Calculated properties

Formula	Symmetry	Method	Result
CNS2F5	P-1	r2SCAN+rVV10	electron density of states mass 8.5 m_e; effective density of conduction states at 300 K 6.2e+20 per cm³; distance to the next conduction band 0.03 eV; hole mass 10 m_e; hole density of states mass 11 m_e; effective density of valence states at 300 K 8.9e+20 per cm³
C14H14CdN2O5S2	C2/c	r2SCAN+rVV10	electron density of states mass 2.9 m_e; effective density of conduction states at 300 K 1.3e+20 per cm³; distance to the next conduction band 0.00 eV; hole mass 11 m_e; hole density of states mass 9.4 m_e; effective density of valence states at 300 K 7.3e+20 per cm³
rhombohedral Al$_6$CaH$_{12}$O$_{28}$S$_4$	R$\bar{3}$m, no. 166	r2SCAN+rVV10	electron density of states mass 0.51 m_e; effective density of conduction states at 300 K 9.1e+18 per cm³; distance to the next conduction band 0.55 eV; hole mass 5.2 m_e; hole density of states mass 9.8 m_e; effective density of valence states at 300 K 7.7e+20 per cm³
cubic AgCl$_6$Fr$_2$Sb	Fm$\bar{3}$m, no. 225	r2SCAN+rVV10	electron density of states mass 0.93 m_e; effective density of conduction states at 300 K 2.2e+19 per cm³; distance to the next conduction band 1.85 eV; hole mass 0.43 m_e; hole density of states mass 1.2 m_e; effective density of valence states at 300 K 3.1e+19 per cm³
RbGeH3	P21/m	DFT-r2SCAN	electron density of states mass 0.72 m_e; effective density of conduction states at 300 K 1.5e+19 per cm³; distance to the next conduction band 0.58 eV; hole mass 1.2 m_e; hole density of states mass 1.4 m_e; effective density of valence states at 300 K 4.2e+19 per cm³
monoclinic MoO$_6$ScSr$_2$	C2/m, no. 12	r2SCAN+U	electron density of states mass 2.0 m_e; effective density of conduction states at 300 K 6.9e+19 per cm³; distance to the next conduction band of its spin 0.11 eV; hole mass 5.9 m_e; hole density of states mass 15 m_e; effective density of valence states at 300 K 1.4e+21 per cm³
rhombohedral AgLaPoS	R$\bar{3}$m, no. 166	r2SCAN+rVV10	electron density of states mass 2.6 m_e; effective density of conduction states at 300 K 1.1e+20 per cm³; distance to the next conduction band 0.55 eV; hole mass 0.83 m_e; hole density of states mass 2.1 m_e; effective density of valence states at 300 K 7.7e+19 per cm³
BaVF7	P21/m	DFT-r2SCAN	electron density of states mass 23 m_e; effective density of conduction states at 300 K 2.7e+21 per cm³; distance to the next conduction band 0.00 eV; hole mass 9.6 m_e; hole density of states mass 8.3 m_e; effective density of valence states at 300 K 6e+20 per cm³
monoclinic CdClSe	P2/m, no. 10	r2SCAN+rVV10	electron density of states mass 0.70 m_e; effective density of conduction states at 300 K 1.5e+19 per cm³; distance to the next conduction band 1.19 eV; hole mass 0.69 m_e; hole density of states mass 1.5 m_e; effective density of valence states at 300 K 4.5e+19 per cm³
monoclinic AuCl$_4$Cs	C2/c, no. 15	r2SCAN+rVV10	electron density of states mass 6.0 m_e; effective density of conduction states at 300 K 3.7e+20 per cm³; distance to the next conduction band 0.11 eV; hole mass 2.9 m_e; hole density of states mass 6.1 m_e; effective density of valence states at 300 K 3.7e+20 per cm³
orthorhombic BaCuSe$_3$Ti	Cmcm, no. 63	DFT-r2SCAN	electron density of states mass 1.5 m_e; effective density of conduction states at 300 K 4.6e+19 per cm³; distance to the next conduction band of its spin 0.27 eV; distance to the conduction bottom of the other spin 0.52 eV; hole mass 2.9 m_e; hole density of states mass 4.3 m_e
cubic GdK$_4$Np$_3$O$_{12}$	Im$\bar{3}$m, no. 229	DFT-r2SCAN	electron density of states mass 6.5 m_e; effective density of conduction states at 300 K 4.2e+20 per cm³; distance to the next conduction band of its spin 0.00 eV; hole mass 10 m_e; hole density of states mass 6.9 m_e; effective density of valence states at 300 K 4.5e+20 per cm³
triclinic CsH$_4$LiN$_2$O$_6$S$_2$	P$\bar{1}$, no. 2	DFT-r2SCAN	electron density of states mass 0.53 m_e; effective density of conduction states at 300 K 9.8e+18 per cm³; distance to the next conduction band 1.36 eV; hole mass 9.5 m_e; hole density of states mass 9.1 m_e; effective density of valence states at 300 K 6.9e+20 per cm³
orthorhombic Mn$_2$O$_6$Pu	Pnnm, no. 58	r2SCAN+U	electron density of states mass 1.3 m_e; effective density of conduction states at 300 K 3.7e+19 per cm³; distance to the next conduction band of its spin 0.00 eV; distance to the conduction bottom of the other spin 1.41 eV; hole mass 0.70 m_e; hole density of states mass 0.90 m_e
trigonal Br$_6$MnTc	P$\bar{3}$1m, no. 162	r2SCAN+U+rVV10	electron density of states mass 8.0 m_e; effective density of conduction states at 300 K 5.7e+20 per cm³; distance to the next conduction band of its spin 0.02 eV; hole mass 3.2 m_e; hole density of states mass 6.3 m_e; effective density of valence states at 300 K 4e+20 per cm³
cubic Ba$_2$EuCmO$_6$	Fm$\bar{3}$m, no. 225	DFT-r2SCAN	electron density of states mass 5.8 m_e; effective density of conduction states at 300 K 3.5e+20 per cm³; distance to the next conduction band of its spin 0.01 eV; distance to the conduction bottom of the other spin 2.46 eV; hole mass 0.96 m_e; hole density of states mass 4.1 m_e
triclinic C$_{13}$H$_{16}$AgBrN$_2$	P$\bar{1}$, no. 2	r2SCAN+rVV10	electron density of states mass 10 m_e; effective density of conduction states at 300 K 8.1e+20 per cm³; distance to the next conduction band 0.01 eV; hole mass 12 m_e; hole density of states mass 7.3 m_e; effective density of valence states at 300 K 5e+20 per cm³
orthorhombic AgCl$_4$H$_2$Rb	I222, no. 23	r2SCAN+rVV10	electron density of states mass 0.47 m_e; effective density of conduction states at 300 K 8.2e+18 per cm³; distance to the next conduction band 2.58 eV; hole mass 5.7 m_e; hole density of states mass 5.3 m_e; effective density of valence states at 300 K 3e+20 per cm³
rhombohedral Ag$_3$CrF$_6$	R$\bar{3}$c, no. 167	r2SCAN+U	electron density of states mass 0.37 m_e; effective density of conduction states at 300 K 5.7e+18 per cm³; distance to the next conduction band of its spin 1.45 eV; distance to the conduction bottom of the other spin 0.05 eV; hole mass 11 m_e; hole density of states mass 8.6 m_e
AlTaO4	P21/c	DFT-r2SCAN	electron density of states mass 2.3 m_e; effective density of conduction states at 300 K 8.6e+19 per cm³; distance to the next conduction band 0.15 eV; hole mass 2.4 m_e; hole density of states mass 2.8 m_e; effective density of valence states at 300 K 1.2e+20 per cm³
monoclinic BiIO$_2$Yb	P2$_1$/m, no. 11	DFT-r2SCAN	electron density of states mass 3.6 m_e; effective density of conduction states at 300 K 1.7e+20 per cm³; distance to the next conduction band 0.26 eV; distance to the next valence band 0.00 eV
monoclinic BrCl$_5$Rb$_6$	C2/m, no. 12	r2SCAN+rVV10	electron density of states mass 0.42 m_e; effective density of conduction states at 300 K 6.8e+18 per cm³; distance to the next conduction band 1.79 eV; hole mass 12 m_e; hole density of states mass 14 m_e; effective density of valence states at 300 K 1.3e+21 per cm³
monoclinic Gd$_4$O$_4$Se$_4$Ti	C2/m, no. 12	DFT-r2SCAN	electron density of states mass 1.7 m_e; effective density of conduction states at 300 K 5.5e+19 per cm³; distance to the next conduction band of its spin 0.80 eV; hole mass 1.1 m_e; hole density of states mass 3.8 m_e; effective density of valence states at 300 K 1.9e+20 per cm³
Tm2GeAt2	P-3m1	r2SCAN+rVV10	electron density of states mass 1.2 m_e; effective density of conduction states at 300 K 3.5e+19 per cm³; distance to the next conduction band 2.53 eV; hole mass 0.69 m_e; hole density of states mass 1.4 m_e; effective density of valence states at 300 K 4.1e+19 per cm³